First-principles data

Rb2NbO3F, (100) film, about 10 Å thick, with K for the outermost Rb
functional: HSE06
electron affinity: 2.93 eV

Hf$_{2}$RuZn [P4/mmm]
functional: GAM
electronic density of states near the Fermi level (within about 0.4 eV): 0.457 states/eV per atom

MoVS4, neutral S vacancy (next to 1 Mo and 2 V) in a sheet, 36-atom cell
functional: HSE06
E$_{vac}$ − E$_{F}$: 5.89 eV

Fe2IrCo2NiGa2 [P-4m2], Ge substituting for Ni, 1 in 4
functional: r2SCAN
electronic density of states near the Fermi level (within about 0.4 eV): 0.480 states/eV per atom
degree of spin polarisation around E$_{F}$: -38.47 %
total magnetization of the cell: 40.98 μB
maximum spin magnetic moment on a single atom: 3.142 μB